First-principles data

We ran r2SCAN on TaO (R-3m, no. 166) (at 4 GPa) and found that its relative volume variation is -1.413 %. We ran r2SCAN on Nb2CuCS2 (P3m1, no. 156) (at 2.5 GPa) and found that its relative volume variation is -1.469 %. We ran HSE06 on MgTiN2 (R-3m, no. 166) (at 3 GPa) and found that its relative volume variation is -1.292 %. We ran r2SCAN on CsMg4PAs2 (P4/mmm, no. 123) (at 4.5 GPa) and found that its relative volume variation is -10.95 %.